Computed values

PBEsol gives Bi_Ti in Sr3Ti2RhO9 (P-3m1) (1 in 6) an electronic density of states near the Fermi level (within about 0.4 eV) of 0.274 states/eV per atom, a spin polarization near the Fermi level of -25.71 %, a total spin moment per cell of 1.965 Bohr magnetons and a maximum local spin moment of 0.344 Bohr magnetons.